First-principles data

SrYIrO₆ (P-31c, trigonal) | DFT (r2SCAN) | C11 184 GPa | C12 100 GPa | C13 58.9 GPa | C33 73.1 GPa | C44 42.5 GPa | C15 12.3 GPa
LaGdO₂ (R-3m, rhombohedral) | DFT (r2SCAN) | C11 248 GPa | C12 72.3 GPa | C13 79.6 GPa | C33 170 GPa | C44 90.2 GPa | C14 12.4 GPa
ZnBeTe₂ (Pmc2₁, orthorhombic) | r2SCAN+rVV10 | C11 100 GPa | C12 37.3 GPa | C13 25.0 GPa | C22 104 GPa | C23 26.3 GPa | C33 123 GPa
KSe₃ (C2, monoclinic) | r2SCAN+rVV10 | C44 3.4 GPa | C55 8.0 GPa | C66 2.8 GPa | C15 -7.9 GPa | C25 -1.4 GPa | C35 -3.4 GPa
Ba2ZnZrSe5 (Cmc21) | r2SCAN+rVV10 | C44 18.0 GPa | C55 35.0 GPa | C66 30.3 GPa
Y₂Fe₉Al₈ (R-3m, rhombohedral) | DFT (r2SCAN) | C11 261 GPa | C12 66.9 GPa | C13 38.1 GPa | C33 283 GPa | C44 65.3 GPa | C14 -3.0 GPa
TiV₂O₆ (C2/m, monoclinic) | r2SCAN+U | C44 64.0 GPa | C55 32.4 GPa | C66 20.1 GPa | C15 -14.8 GPa | C25 27.8 GPa | C35 23.8 GPa
GeTeSe (P2₁/m, monoclinic) | r2SCAN+rVV10 | C11 38.2 GPa | C12 17.5 GPa | C13 15.0 GPa | C22 108 GPa | C23 10.1 GPa | C33 31.2 GPa
Tb₆Ni₂Sn (Immm, orthorhombic) | DFT (r2SCAN) | C44 23.9 GPa | C55 22.9 GPa | C66 22.5 GPa
ZrAgZn₂ (P4/mmm, tetragonal) | DFT (r2SCAN) | C11 130 GPa | C12 96.2 GPa | C13 101 GPa | C33 117 GPa | C44 71.4 GPa | C66 62.6 GPa
Mg7Pd2Zn (P3m1) | DFT (r2SCAN) | C11 91.8 GPa | C12 45.4 GPa | C13 32.9 GPa | C33 92.4 GPa | C44 19.2 GPa | C14 0.8 GPa
Ba₂IrPtIn₄ (Amm2, orthorhombic) | DFT (r2SCAN) | C11 94.6 GPa | C12 61.4 GPa | C13 29.7 GPa | C22 105 GPa | C23 34.9 GPa | C33 52.6 GPa
La3InSn4 (Fmm2) | DFT (r2SCAN) | C11 109 GPa | C12 36.5 GPa | C13 24.4 GPa | C22 108 GPa | C23 25.8 GPa | C33 116 GPa
Sr8Ca2La (C2/m) | DFT (r2SCAN) | C46 0.7 GPa
Sc₆ON₅ (C2/m, monoclinic) | DFT (r2SCAN) | C11 431 GPa | C12 102 GPa | C13 97.3 GPa | C22 433 GPa | C23 98.2 GPa | C33 436 GPa
α-PbO2-type MgF₂ | DFT (r2SCAN) | C44 52.5 GPa | C55 63.2 GPa | C66 72.3 GPa
SrMgSn (P4/nmm, tetragonal) | DFT (r2SCAN) | C11 83.1 GPa | C12 11.8 GPa | C13 23.8 GPa | C33 63.5 GPa | C44 28.3 GPa | C66 30.4 GPa
Pd₄Zn₃Al₂ (C2/m, monoclinic) | DFT (r2SCAN) | C11 217 GPa | C12 138 GPa | C13 100 GPa | C22 220 GPa | C23 112 GPa | C33 233 GPa
CaPdBN (P4/nmm, tetragonal) | DFT (r2SCAN) | C11 187 GPa | C12 93.2 GPa | C13 88.5 GPa | C33 247 GPa | C44 60.5 GPa | C66 99.4 GPa
HfWSi (Pnma, orthorhombic) | DFT (r2SCAN) | C11 350 GPa | C12 182 GPa | C13 108 GPa | C22 280 GPa | C23 139 GPa | C33 413 GPa
K4Nb2Si8O23 (P-1) | DFT (r2SCAN) | C24 -0.6 GPa | C25 0.7 GPa | C26 -14.1 GPa | C34 1.3 GPa | C35 -4.5 GPa | C36 -2.0 GPa
ZrFe₆Ge₆ (P6/mmm, hexagonal) | DFT (r2SCAN) | C11 272 GPa | C12 79.0 GPa | C13 69.4 GPa | C33 321 GPa | C44 72.1 GPa
Ba₂SnS₄ (P2₁/c, monoclinic) | r2SCAN+rVV10 | C46 -1.7 GPa
LaY₃Al₂ (Pmc2₁, orthorhombic) | DFT (r2SCAN) | C44 14.2 GPa | C55 42.3 GPa | C66 38.9 GPa
PbFCl-type PrOCl | DFT (r2SCAN) | C11 150 GPa | C12 51.5 GPa | C13 60.4 GPa | C33 104 GPa | C44 32.9 GPa | C66 58.9 GPa
CaCu₂F₆ (I4/mmm, tetragonal) | DFT (r2SCAN) | C11 112 GPa | C12 106 GPa | C13 40.6 GPa | C33 225 GPa | C44 16.9 GPa | C66 22.8 GPa
Sc₂FeRuRh₄B₂ (P4/mbm, tetragonal) | DFT (r2SCAN) | C11 356 GPa | C12 153 GPa | C13 135 GPa | C33 395 GPa | C44 109 GPa | C66 122 GPa
tolovkite (IrSbS) (P213) | DFT (r2SCAN) | C11 316 GPa | C12 68.9 GPa | C44 82.5 GPa
Ca₃Ti₅O₁₂ (C2/c, monoclinic) | r2SCAN+U | C11 216 GPa | C12 74.6 GPa | C13 77.4 GPa | C22 202 GPa | C23 93.4 GPa | C33 198 GPa
Nb₂PTe₂ (R-3m, rhombohedral) | r2SCAN+rVV10 | C11 139 GPa | C12 39.3 GPa | C13 21.3 GPa | C33 44.8 GPa | C44 8.8 GPa | C14 -4.0 GPa
YRhInGa₄ (P4/mmm, tetragonal) | DFT (r2SCAN) | C11 172 GPa | C12 43.1 GPa | C13 60.3 GPa | C33 172 GPa | C44 43.6 GPa | C66 42.3 GPa
Pd₅Au₆Zn (Cmmm, orthorhombic) | DFT (r2SCAN) | C11 195 GPa | C12 143 GPa | C13 153 GPa | C22 193 GPa | C23 155 GPa | C33 186 GPa